Computed values

Mg2Pd5In in Pbam by DFT (r2SCAN) -> Fermi-level DOS projected onto Pd 4d orbitals (per eV per Pd atom) 0.12, Fermi-level DOS projected onto In 5s orbitals (per eV per In atom) 0.041, Fermi-level DOS projected onto In 5p orbitals (per eV per In atom) 0.39
thiospinel CuHf2S4 by DFT (r2SCAN) -> Fermi-level DOS projected onto Cu 3d orbitals (per eV per Cu atom) 0.061, Fermi-level DOS projected onto Hf 5d orbitals (per eV per Hf atom) 0.92, Fermi-level DOS projected onto S 3p orbitals (per eV per S atom) 0.084
V5B2As in I4/mcm by DFT (r2SCAN) -> Fermi-level DOS projected onto V 3d orbitals (per eV per V atom) 0.49, Fermi-level DOS projected onto B 2p orbitals (per eV per B atom) 0.039, Fermi-level DOS projected onto As 4s orbitals (per eV per As atom) 0.003, Fermi-level DOS projected onto As 4p orbitals (per eV per As atom) 0.017
RhPtCu6 in P4/mmm by DFT (r2SCAN) -> Fermi-level DOS projected onto Rh 4d orbitals (per eV per Rh atom) 1.52, Fermi-level DOS projected onto Pt 5d orbitals (per eV per Pt atom) 0.49, Fermi-level DOS projected onto Cu 3d orbitals (per eV per Cu atom) 0.31
orthorhombic YSc2Ag4Si4 in Immm by DFT (r2SCAN) -> Fermi-level DOS projected onto Y 4d orbitals (per eV per Y atom) 0.50, Fermi-level DOS projected onto Sc 3d orbitals (per eV per Sc atom) 0.43, Fermi-level DOS projected onto Ag 4d orbitals (per eV per Ag atom) 0.055, Fermi-level DOS projected onto Si 3p orbitals (per eV per Si atom) 0.17
orthorhombic ordered MgIn0.5Ga2.5 in Pbam by DFT (r2SCAN) -> Fermi-level DOS projected onto In 5s orbitals (per eV per In atom) 0.098, Fermi-level DOS projected onto In 5p orbitals (per eV per In atom) 0.26, Fermi-level DOS projected onto Ga 4s orbitals (per eV per Ga atom) 0.11, Fermi-level DOS projected onto Ga 4p orbitals (per eV per Ga atom) 0.28
orthorhombic KCeThTe6 in Amm2 by r2SCAN+rVV10 -> Fermi-level DOS projected onto Ce 5d orbitals (per eV per Ce atom) 0.058, Fermi-level DOS projected onto Ce 4f orbitals (per eV per Ce atom) 2.41, Fermi-level DOS projected onto Th 6d orbitals (per eV per Th atom) 0.022, Fermi-level DOS projected onto Th 5f orbitals (per eV per Th atom) 0.032, Fermi-level DOS projected onto Te 5s orbitals (per eV per Te atom) 0.010, Fermi-level DOS projected onto Te 5p orbitals (per eV per Te atom) 0.17
orthorhombic FeRh6Ir5 in Immm by DFT (r2SCAN) -> Fermi-level DOS projected onto Fe 3d orbitals (per eV per Fe atom) 0.61, Fermi-level DOS projected onto Rh 4d orbitals (per eV per Rh atom) 0.92, Fermi-level DOS projected onto Ir 5d orbitals (per eV per Ir atom) 1.04
tetragonal Cr2AlSi3 in P4mm by DFT (r2SCAN) -> Fermi-level DOS projected onto Cr 3d orbitals (per eV per Cr atom) 0.68, Fermi-level DOS projected onto Al 3p orbitals (per eV per Al atom) 0.071, Fermi-level DOS projected onto Si 3p orbitals (per eV per Si atom) 0.053
NbMoSi4 in P2 by DFT (r2SCAN) -> Fermi-level DOS projected onto Nb 4d orbitals (per eV per Nb atom) 0.64, Fermi-level DOS projected onto Mo 4d orbitals (per eV per Mo atom) 0.66, Fermi-level DOS projected onto Si 3p orbitals (per eV per Si atom) 0.058
tetragonal Ag2MnAsSe4 in I-4 by r2SCAN+rVV10 -> Fermi-level DOS projected onto Ag 4d orbitals (per eV per Ag atom) 0.028, Fermi-level DOS projected onto Mn 3d orbitals (per eV per Mn atom) 0.060, Fermi-level DOS projected onto As 4s orbitals (per eV per As atom) 0.063, Fermi-level DOS projected onto As 4p orbitals (per eV per As atom) 0.005, Fermi-level DOS projected onto Se 4p orbitals (per eV per Se atom) 0.099
Ti2GeC MAX phase in P63/mmc by DFT (r2SCAN) -> Fermi-level DOS projected onto Ti 3d orbitals (per eV per Ti atom) 0.63, Fermi-level DOS projected onto Ge 4s orbitals (per eV per Ge atom) 0.011, Fermi-level DOS projected onto Ge 4p orbitals (per eV per Ge atom) 0.19, Fermi-level DOS projected onto C 2p orbitals (per eV per C atom) 0.038